{"formula": "La6RuGa2", "sg": "P-62m", "xc": "r²SCAN", "plasma frequency [eV]": 2.30, "rms Fermi velocity [×10⁵ m/s]": 2.45, "resistivity times mean free path [×10⁻¹⁶ Ω m²]": 25.0, "lowest plasma frequency [eV]": 2.24, "highest plasma frequency [eV]": 2.42, "resistivity times mean free path along best axis [×10⁻¹⁶ Ω m²]": 23.0}
{"formula": "intermetallic Zr10Zn3Bi3", "sg": "P-62m", "xc": "r²SCAN", "quadrupole coupling size (Bi) [MHz]": 230, "highest NQR line (Bi) [MHz]": 36.9}